Computed values

TiNbO4, (100) film, about 10 Å thick ({110} on the underlying tetragonal axes), with Se for the outermost O by GGA-PBE → mean nearest-neighbour distance 2.042 Å, vertical distance between the top and bottom atoms 10.99 Å, distance from a substituted site to the nearest host atom in the film 2.531 Å
ordered AlP0.5As0.5 (space group R3m), (11-20) slab, t_film = 13.9 Å by GGA-PBE → mean nearest-neighbour distance 2.390 Å, slab thickness d between the centres of the outermost atoms 12.56 Å, smallest interatomic separation 2.331 Å
MgPbO2 (space group P4mm), freestanding sheet, 2-layer by rev-vdW-DF2 → mean nearest-neighbour distance 2.145 Å, vertical distance between the top and bottom atoms 24.32 Å, average spacing between neighboring layers 13.56 Å
PtNiGe2 (space group P21/m), (010) slab, t_film = 3.6 Å by GGA-PBEsol → mean nearest-neighbour distance 2.415 Å, slab thickness d between the centres of the outermost atoms 2.742 Å, smallest interatomic separation 2.384 Å
Hf3Zr2 (space group C2/m), (001) surface, 21.7 Å film by GGA-PBE → mean nearest-neighbour distance 3.105 Å, slab thickness d between the centres of the outermost atoms 21.03 Å, smallest interatomic separation 2.988 Å
In5N2P3 (space group R3m), (11-20) slab, t_film = 5.8 Å by r²SCAN → mean nearest-neighbour distance 2.278 Å, slab thickness d between the centres of the outermost atoms 4.720 Å, smallest interatomic separation 2.070 Å
Na2ZnGeO4 (space group C2221), (010) slab, t_film = 7.7 Å by GGA-PBEsol → mean nearest-neighbour distance 1.888 Å, slab thickness d between the centres of the outermost atoms 6.872 Å, smallest interatomic separation 1.687 Å
HfSSe (space group P21/m), freestanding sheet, 3-layer by r2SCAN+D3(BJ) → mean nearest-neighbour distance 2.572 Å, vertical distance between the top and bottom atoms 15.40 Å, average spacing between neighboring layers 6.117 Å
ordered GeS0.5Te0.5 (space group Cm), (010) slab, t_film = 9.9 Å by GGA-PBEsol → mean nearest-neighbour distance 2.509 Å, slab thickness d between the centres of the outermost atoms 8.136 Å, smallest interatomic separation 2.285 Å
ordered Al0.25Ga0.75N (space group Cm), (010) slab, t_film = 4.7 Å by GGA-PBEsol → mean nearest-neighbour distance 1.854 Å, slab thickness d between the centres of the outermost atoms 3.269 Å, smallest interatomic separation 1.799 Å
ordered Ba0.5Sr0.5HfO3 (space group I-42m), (100) slab, t_film = 11.6 Å by GGA-PBEsol → mean nearest-neighbour distance 2.131 Å, slab thickness d between the centres of the outermost atoms 10.67 Å, smallest interatomic separation 1.928 Å
Ti3CN2 (space group C2/c), (010) slab, t_film = 4.5 Å by GGA-PBEsol → mean nearest-neighbour distance 2.054 Å, slab thickness d between the centres of the outermost atoms 3.117 Å, smallest interatomic separation 2.016 Å
RbScO2 (space group P63/mmc), (11-20) slab, t_film = 6.6 Å by GGA-PBE → mean nearest-neighbour distance 2.195 Å, slab thickness d between the centres of the outermost atoms 6.605 Å, smallest interatomic separation 1.965 Å
Sr2OS (space group R-3m), (11-20) slab, t_film = 7.9 Å by GGA-PBE → mean nearest-neighbour distance 2.503 Å, slab thickness d between the centres of the outermost atoms 6.957 Å, smallest interatomic separation 2.359 Å
NbWSe4 (space group Cm), freestanding sheet, 2-layer by PBE+D3(BJ) → mean nearest-neighbour distance 2.545 Å, vertical distance between the top and bottom atoms 9.720 Å, average spacing between neighboring layers 6.257 Å
zinc-blende gallium bismide, (110) slab, t_film = 4.5 Å by GGA-PBEsol → mean nearest-neighbour distance 2.707 Å, slab thickness d between the centres of the outermost atoms 2.874 Å, smallest interatomic separation 2.707 Å
C54 titanium disilicide (space group Fddd), (100) slab, t_film = 4.8 Å by GGA-PBEsol → mean nearest-neighbour distance 2.454 Å, slab thickness d between the centres of the outermost atoms 3.454 Å, smallest interatomic separation 2.432 Å
B2 PdCu, (110) slab, t_film = 12.8 Å by GGA-PBE → mean nearest-neighbour distance 2.598 Å, slab thickness d between the centres of the outermost atoms 10.62 Å, smallest interatomic separation 2.585 Å
InSbTe3 (space group R3m), sheet, 1 layer by PBE+D3(BJ) → mean nearest-neighbour distance 2.975 Å, vertical distance between the top and bottom atoms 7.132 Å, a 4.251 Å
TaVRu2 (space group P4/mmm), (110) slab, t_film = 6.2 Å by r²SCAN → mean nearest-neighbour distance 2.578 Å, slab thickness d between the centres of the outermost atoms 4.229 Å, smallest interatomic separation 2.510 Å
ordered AlP0.5Sb0.5 (space group Cm), (010) slab, t_film = 8.3 Å by GGA-PBE → mean nearest-neighbour distance 2.437 Å, slab thickness d between the centres of the outermost atoms 7.073 Å, smallest interatomic separation 2.334 Å
CoB (cobalt monoboride) (space group Pnma), (001) slab, t_film = 3.9 Å by GGA-PBEsol → mean nearest-neighbour distance 1.858 Å, slab thickness d between the centres of the outermost atoms 2.659 Å, smallest interatomic separation 1.738 Å
VS (vanadium(II) sulfide) (space group Pnma), (100) slab, t_film = 11.7 Å by GGA-PBE → mean nearest-neighbour distance 2.322 Å, slab thickness d between the centres of the outermost atoms 11.89 Å, smallest interatomic separation 2.282 Å
Mg2Zn (space group P-62m), (10-10) surface, 18.5 Å film by GGA-PBE → mean nearest-neighbour distance 2.861 Å, slab thickness d between the centres of the outermost atoms 17.17 Å, smallest interatomic separation 2.724 Å
FeCo (space group Cmmm), (010) slab, t_film = 4.0 Å by GGA-PBE → mean nearest-neighbour distance 2.388 Å, slab thickness d between the centres of the outermost atoms 2.054 Å, smallest interatomic separation 2.326 Å
CrTaO4 (chromium(III) tantalate) (space group Cmmm), (010) slab, t_film = 13.1 Å by GGA-PBEsol → mean nearest-neighbour distance 1.940 Å, slab thickness d between the centres of the outermost atoms 12.42 Å, smallest interatomic separation 1.890 Å
CuZn, film, in (110) orientation,, thickness ≈ 8 Å, Ni substituted for the outermost Cu by GGA-PBE → mean nearest-neighbour distance 2.520 Å, vertical distance between the top and bottom atoms 6.528 Å, distance from a substituted site to the nearest host atom in the film 2.458 Å
hexagonal Na3Bi (space group P63/mmc), (0001) surface, 14.4 Å film by GGA-PBEsol → mean nearest-neighbour distance 3.150 Å, slab thickness d between the centres of the outermost atoms 12.60 Å, smallest interatomic separation 3.122 Å
ordered AlAs0.5Sb0.5 (space group R3m), (11-20) slab, t_film = 12.7 Å by GGA-PBE → mean nearest-neighbour distance 2.526 Å, slab thickness d between the centres of the outermost atoms 11.52 Å, smallest interatomic separation 2.452 Å
half-Heusler LuAuSn, (110) slab, t_film = 9.3 Å by GGA-PBEsol → mean nearest-neighbour distance 2.803 Å, slab thickness d between the centres of the outermost atoms 7.361 Å, smallest interatomic separation 2.743 Å
wurtzite aluminium antimonide, (10-10) slab, t_film = 3.8 Å by GGA-PBE → mean nearest-neighbour distance 2.655 Å, slab thickness d between the centres of the outermost atoms 2.008 Å, smallest interatomic separation 2.655 Å
ordered Cs0.5Rb0.5AuSe, film, in (010) orientation,, around 11 Å in thickness, indices relative to the ordered structure's axes, outermost Rb exchanged for Na by GGA-PBE → mean nearest-neighbour distance 2.758 Å, vertical distance between the top and bottom atoms 7.350 Å, distance from a substituted site to the nearest host atom in the film 2.834 Å